Calculated properties

When an As atom occupying a Si lattice site (AsSi) (site 3 of 3) in Ge5Si3 (space group No. 1) (1-in-12 replacement) is calculated with PET-OMAD-S (machine-learned potential), the substitution energy is 0.4 eV.
When a Ga atom occupying a Si lattice site (GaSi) (next to 4 Si) in SiGe (space group No. 187) (1-in-16 replacement) is calculated with optB88-vdW (remark: doubtful: it includes the strain energy of another functional's geometry), the substitution energy is 0.2 eV.
We ran DFT (r2SCAN) on an In atom occupying a Cd lattice site (InCd) in cadmium diarsenide (space group No. 98) (1-in-8 replacement) and found that its substitution energy is 0.4 eV.
When a Bi atom occupying a Te lattice site (BiTe) in Pt2S2SeTe (space group No. 6) (1-in-8 replacement) is calculated with DFT-PBE (remark: doubtful: it includes the strain energy of another functional's geometry), the substitution energy is 0.1 eV.
We ran DFT-PBEsol on F substituting for O (next to 2 Sb) in TaSbO5 (space group Pm) (1 in 20) and found that its substitution energy is -0.8 eV.
We ran DFT-PBE on an Al atom occupying a Si lattice site (AlSi) (site 1 of 2) in HfZrSi2O8 (space group No. 119) (1-in-6 replacement) (remark: doubtful) and found that its substitution energy is 2.6 eV.
When an O atom occupying a N lattice site (ON) (next to 2 Al and 2 Ga) in GaAl2N3 (space group No. 3) (1-in-12 replacement) is calculated with r2SCAN+D4 (remark: doubtful: it includes the strain energy of another functional's geometry), the substitution energy is -0.3 eV.
We ran AM05 on a Ta atom occupying a Mo lattice site (TaMo) (site 1 of 2) in CaPbMo2O8 (space group No. 82) (1-in-4 replacement) (remark: doubtful: it includes the strain energy of another functional's geometry) and found that its substitution energy is -0.5 eV.
We ran DFT (r2SCAN) on a Zn atom occupying a Ga lattice site (ZnGa) in In2GaTe2Se (space group No. 156) (1-in-4 replacement) and found that its substitution energy is -0.1 eV.
We ran PET-OMAD-S (machine-learned potential) on Ga substituting for Cd in CdHg2ZnTe4 (space group I-4) (1 in 4) and found that its substitution energy is 0.3 eV.
We ran DFT-PBEsol on Te substituting for I in KI (space group Pm-3m) (1 in 16) and found that its substitution energy is 2.7 eV.
When an Al atom occupying a Si lattice site (AlSi) (site 1 of 2) in 4H-silicon carbide (space group No. 186) (1-in-16 replacement) is calculated with DFT-PBEsol, the substitution energy is 1.8 eV.
When a N atom occupying an O lattice site (NO) in α-tin monoxide (1-in-16 replacement) is calculated with rVV10, the substitution energy is 3.7 eV.
When a Cd atom occupying an In lattice site (CdIn) in Ir3In (space group No. 221) (1-in-8 replacement) is calculated with DFT-PBEsol, the substitution energy is 0.8 eV.
We ran DFT-PBE on a Ga substitutional (GaSi) in diamond cubic silicon (1-in-54 replacement) (remark: doubtful) and found that its substitution energy is 0.8 eV.
When a Sn atom occupying a Mg lattice site (SnMg) (next to 10 Mg and 2 Pb) in Mg5Pb (space group No. 189) (1-in-30 replacement) is calculated with DFT-PBEsol (remark: doubtful), the substitution energy is -0.3 eV.
When a W atom occupying an In lattice site (WIn) in AlInO3 (space group No. 161) (1-in-8 replacement) is calculated with DFT-PBE (remark: doubtful: it includes the strain energy of another functional's geometry), the substitution energy is 2.1 eV.
We ran DFT-PBEsol on a Ga atom occupying an Al lattice site (GaAl) (next to 4 P) in Al3P2As (space group No. 156) (1-in-12 replacement) and found that its substitution energy is 0.4 eV.
We ran PET-OMat-S (machine-learned potential) on a Cd atom occupying an In lattice site (CdIn) in InGaAlP3 (space group No. 156) (1-in-4 replacement) and found that its substitution energy is 0.8 eV.
We ran DFT (LDA) on a Ta atom occupying a Nb lattice site (TaNb) in rock-salt niobium carbide (1-in-16 replacement) (remark: doubtful: it includes the strain energy of another functional's geometry) and found that its substitution energy is -0.1 eV.
When Se substituting for Te in CdHgSTe (space group R3m) (1 in 7) is calculated with DFT-PBE (remark: doubtful: it includes the strain energy of another functional's geometry), the substitution energy is -0.4 eV.
We ran PET-OMat-S (machine-learned potential) on a Nb atom occupying a Ti lattice site (NbTi) in anatase titanium dioxide (1-in-10 replacement) and found that its substitution energy is 1.6 eV.
We ran PBE+D3(BJ) on a Nb atom occupying a Ta lattice site (NbTa) in TaWS4 (space group No. 187) (1-in-4 replacement) and found that its substitution energy is 0.0 eV.
When a Sb atom occupying a Ge lattice site (SbGe) (site 3 of 11) in Ge11Si (space group No. 1) (1-in-22 replacement) is calculated with PET-MAD-S 1.6 (machine-learned potential), the substitution energy is 0.7 eV.